[GGA-PBEsol] WTe₂, freestanding sheet, in-plane strain: +2%, biaxial: conduction band minimum below the vacuum level = 3.85 eV
[GGA-PBEsol] defect chalcopyrite HgGa₂S₄: hole effective mass (harmonic mean over directions) = 0.375 m₀
[PET-OMat-S (machine-learned potential)] Ag3Au3Sn2 [Pm]: E_f = -0.08 eV atom⁻¹
[GGA-PBEsol] Ga₅AlN₆ [R3]: E_f = -0.73 eV atom⁻¹
[GGA-PBE] TaSiC2 [P63mc], at 6 GPa: lattice parameter along the a axis = 3.180 Å, c-axis lattice parameter = 11.02 Å, density = 8.016 g/cm3, average distance from each atom to its closest neighbor = 1.949 Å
[GGA-PBEsol] BaSrHf₂O₆ [P4/mmm], +1.5% (001) biaxial strain, out-of-plane dimension fixed: mean in-plane stress σ∥ (positive = tensile) = 6.079 GPa
[GW (G₀W₀@PBE)] WZ AlAs: calculated direct gap Eg,dir = 2.574 eV [measured: AlAs (zincblende, F-43m): smallest direct gap = 2.95 eV (300 K)]
[GGA-PBEsol] Pb₃HgVP₄ [P4̄3m], under 2 GPa pressure: lattice parameter along the a axis = 6.144 Å, density = 7.140 g/cm3, average distance from each atom to its closest neighbor = 2.521 Å, minimum first-shell coordination distance d_min of V = 2.222 Å, maximum distance from V to its first-shell neighbors = 2.222 Å, volumetric change = -3.376 %